[HSE06 hybrid DFT] tetragonal SrTiO3, Cu_{Ti}, charge -1, spin 1, about C1 symmetry, nucleus: Ti with 6 O at 1.91 to 2.01 Å, 3.9 Å from the atom with the most spin, mean of 3 alike (remark: not checked against measurements; some of the distortion may be the host's own): quadrupole coupling eQVzz/h of ⁴⁷Ti = -5.15 MHz, field-gradient asymmetry η = 0.71
[DD-PBE0 on HSE06 geometries] β-Si3N4, Ti_{Si}, charge -1, spin 1/2, about Cs symmetry, nucleus: Ti with 4 N at 1.93 to 1.99 Å, part of the defect and with the most spin (remark: not checked against measurements): quadrupole coupling eQVzz/h of ⁴⁷Ti = 35.7 MHz
[r²SCAN on HSE06 geometries] 4H-SiC (space group P63mc), Ti on Si's site next to a vacancy of C, 4H polytype, charge +1, spin 1/2, on the hexagonal site of C and the quasi-cubic site of Si, about Cs symmetry, nucleus: Ti with 3 C at 2.00 to 2.13 Å, part of the defect and with the most spin (remark: not checked against measurements): quadrupole coupling eQVzz/h of ⁴⁷Ti = 12.1 MHz
[HSE06 hybrid DFT] alpha-GaN, Ti_{i}, charge +3, spin 1/2, about Cs symmetry, nucleus: Ti with 6 N at 1.83 to 2.68 Å and 5 Ga at 2.46 to 2.58 Å, part of the defect and with the most spin (remark: not checked against measurements): quadrupole coupling eQVzz/h of ⁴⁷Ti = 24.9 MHz, field-gradient asymmetry η = 0.24
[DD-PBE0 on HSE06 geometries] anatase TiO2 (space group #141), Cu_{Ti}, charge -1, spin 1, about D2d symmetry, nucleus: Ti with 6 O at 1.90 to 2.01 Å, 3.01 Å from the atom with the most spin, mean of 4 alike (remark: not checked against measurements): quadrupole coupling eQVzz/h of ⁴⁷Ti = -6.78 MHz
[PBEsol on HSE06 geometries] monoclinic HfO2 (space group #14), Ti_{Hf}-H_{i} associate, charge 0, spin 1/2, about C1 symmetry, nucleus: Ti with 7 O at 2.08 to 2.20 Å and 1 H at 2.20 Å, part of the defect and with the most spin (remark: not checked against measurements): quadrupole coupling eQVzz/h of ⁴⁷Ti = 43.0 MHz
[DD-PBE0 on HSE06 geometries] m-ZrO2, Ti_{Zr}, charge +1, spin 1/2, about C1 symmetry, nucleus: Ti with 7 O at 1.86 to 2.29 Å, part of the defect, 2.07 Å from the atom with the most spin (remark: not checked against measurements; a lower, rearranged state exists): quadrupole coupling eQVzz/h of ⁴⁷Ti = 16.0 MHz
[DD-PBE0 on HSE06 geometries] ordered Hf0.5Zr0.5O2 (space group #7), Ti_{Hf}, polar orthorhombic phase, Hf and Zr in alternate (001) planes, charge +1, spin 1/2, about C1 symmetry, nucleus: Ti with 7 O at 1.89 to 2.30 Å, part of the defect, 2.14 Å from the atom with the most spin (remark: not checked against measurements; a lower, rearranged state exists): quadrupole coupling eQVzz/h of ⁴⁷Ti = 32.8 MHz